Computed values

PBE+D3(BJ) gives ordered Ga0.8Al0.2As0.4P0.4Sb0.2 in Cm, no. 8 (remark: doubtful: it includes the strain energy of another functional's geometry) a mixing energy relative to Ga4AlAs4Sb and Ga4AlP4Sb in the Cm structure of 1.659 meV/atom.
PBE+D3(BJ) gives Ga4AlAsP3Sb in Cm (remark: doubtful: it includes the strain energy of another functional's geometry) a mixing energy relative to Ga4AlAs4Sb and Ga4AlP4Sb in the Cm structure of 0.694 meV/atom.